[TASK] near-interface oxygen vacancy in a-SiO₂/a-InGaZnO₄, structural model 2, a-InGaZnO₄ side of interface 1, d = 3.2 Å (remark: one site in one model; one charge is only metastable; the glass itself may hold the carrier; the defect moves or rebonds away from this site; an unsure charge correction; a lower structure may be missing; the same calculation in HSE06 missed its lab check): (+2/0) charge transition level above the a-InGaZnO₄ VBM = 2.48 eV